DFT (PBE) run on MgGaSe₂I (P2/m) finished: E_f = -0.59 eV per atom
DFT (PBEsol) run on manganese aluminum (Pm3̄m), lattice fixed to that of MnPt finished: largest local spin magnetic moment μ_spin = 2.618 Bohr magnetons; vs observed: unstrained MnAl (τ, P4/mmm): ordered moment = 1.94 μB (for Mn)